First-principles data

vdW-DF-cx predicts that a (100)-oriented PbPd2Y2 surface in P4/mbm (11.6 Å film) has a surface energy of 1.50 J/m². RPBE predicts that the neutral V_Si defect (site 1 of 3) in SnSi5Ge6 in Pmm2 (24-atom cell) has a theoretical gap between filled and empty levels of 0.000 eV.